Calculated properties

aluminium nitride in P6_3mc, Al knock-on, wurtzite structure, bonded to 4 N, 192-atom cell at 0 K, kicked along [-0.7 1 -0.3 0.12], 50° from pointing at a bonded neighbour, on a line that passes 0.8 Å from the Al atom 3.0 Å ahead, one trajectory after a recoil of 39.1 eV
functional: RPBE on r2SCAN geometries
remark: not checked against measurements
stored energy of the relaxed damage: 11.38 eV

magnesium monoxide in Fm-3m, O knock-on, 184-atom simulation box at 0 K, individual trajectory at recoil energy 27.1 eV, 6 bonded Mg neighbours, impulse along [-0.73 -0.14 -1] at 37° to the direction towards one of them, O atom 2.9 Å forward along the recoil axis and 0.6 Å off it
functional: r2SCAN
remark: not checked against measurements
stored energy of the relaxed damage: 10.04 eV

Si2N2O, recoiling O atom, sinoite structure, axes c < b < a, bonded to 2 Si, 200-atom cell at 0 K, kicked along [-0.25 0.08 -1], 75° from pointing at a bonded neighbour, on a line that passes 0.5 Å from the Si atom 4.8 Å ahead, one trajectory after a recoil of 10.9 eV
functional: r2SCAN
remark: not checked against measurements
stored energy of the relaxed damage: 7.25 eV

gallium monoarsenide in F-43m, As knock-on, single 27.1 eV recoil event in a 144-atom cell at 0 K, 4-fold Ga coordination, launched ~3° from [110] and 33° from the vector to a bonded neighbour, initial line of flight passing 0.2 Å from the As atom 4.0 Å ahead
functional: HSE06 on r2SCAN geometries
remark: not checked against measurements
stored energy of the relaxed damage: 8.94 eV

Al2O3, recoiling Al atom, corundum structure, bonded to 6 O, 190-atom cell at 0 K, kicked along [0.05 0.95 -1 -0.04], 38° from pointing at a bonded neighbour, on a line that passes 0.8 Å from the O atom 4.3 Å ahead, one trajectory after a recoil of 17.2 eV
functional: r2SCAN
remark: not checked against measurements
stored energy of the relaxed damage: 6.00 eV

germanium in Fd-3m, Ge knock-on, struck atom bonded to 4 Ge, 144 atoms per cell, 0 K, momentum transfer along [-1 -0.32 -0.49], 54° off the direction to a bonded atom, Ge lying 4.7 Å downrange at a lateral offset of 0.6 Å
functional: r2SCAN molecular dynamics
remark: not checked against measurements
total formation energy of the relaxed defects left by a recoil of 14.3 eV: 6.01 eV

ordered Si0.5Ge0.5 in F-43m, Ge knock-on, individual trajectory, 144-atom cell, T = 0 K, struck atom bound to 4 Si atoms and given 17.2 eV of kinetic energy, directed about 3° from [100] and 52° from the direction of a bonding partner, Si atom 4.2 Å forward along the recoil axis at a lateral offset of 1.8 Å
functional: PBEsol on r2SCAN geometries
remark: not checked against measurements
stored energy of the relaxed damage: 5.36 eV

carborundum in P6_3mc, Si knock-on, 4H stacking, struck atom on one of the non-equivalent sites with 4 C first neighbours, 0 K cell of 192 atoms, knock-on direction [0.71 0.07 -0.78 1], tilted 22° from the vector to a bonded neighbour, C atom 1.8 Å ahead along the recoil line and 0.7 Å off it, individual trajectory with 67.5 eV initial kinetic energy
functional: PBEsol on r2SCAN geometries
remark: not checked against measurements; run without spin, though a magnetic state lies lower
stored energy of the relaxed damage: 23.06 eV

trisilicon tetranitride, Si knock-on, beta-Si3N4 lattice, 182-atom simulation box at 0 K, single 39.1 eV recoil event from a site 4-fold coordinated by N, roughly 3° off [11-20], 25° off head-on with a bonded neighbor, N atom 1.6 Å along and 0.7 Å off the launch line
functional: r2SCAN
remark: not checked against measurements
stored energy of the relaxed damage: 10.12 eV

HfO2, recoiling O atom, monoclinic baddeleyite structure, axes a < b < c, β = 99°, bonded to 3 Hf, 192-atom cell at 0 K, kicked along [-1 -0.35 0.36], 68° from pointing at a bonded neighbour, on a line that passes 0.8 Å from the Hf atom 3.5 Å ahead, one trajectory after a recoil of 35.7 eV
functional: r2SCAN
remark: not checked against measurements
stored energy of the relaxed damage: 5.06 eV

C in Fd-3m, recoiling C atom, bonded to 4 C, 184-atom cell at 0 K, kicked along [0.69 1 -0.38], 54° from pointing at a bonded neighbour, on a line that passes 0.8 Å from the C atom 4.3 Å ahead, one trajectory after a recoil of 46.9 eV
functional: PBEsol on r2SCAN geometries
remark: not checked against measurements; run without spin, though a magnetic state lies lower
stored energy of the relaxed damage: 18.15 eV

WS2, recoiling S atom, 2H polytype, bonded to 3 W, 150-atom cell at 0 K, at r2SCAN+rVV10's lattice, kicked about 3° off the line of one of its bonds, towards that neighbour, 3° from pointing at a bonded neighbour, 47° from the c axis, on a line that passes 0.1 Å from the W atom 2.4 Å ahead, one trajectory after a recoil of 17.2 eV
functional: PBEsol on r2SCAN geometries
remark: not checked against measurements
stored energy of the relaxed damage: 6.10 eV

silicon(IV) oxide, O knock-on, α-quartz type, PKA coordinated by 2 Si, 180-atom supercell, 0 K, recoil direction [0.45 0.55 -1 -0.62], 48° from the direction to a bonded neighbor, impact parameter 0.6 Å with the O atom 4.5 Å ahead
functional: r2SCAN molecular dynamics
remark: not checked against measurements
total formation energy of the relaxed defects left by a recoil of 22.6 eV: 7.48 eV
total formation energy of the relaxed defects left by a recoil of 24.8 eV: 7.47 eV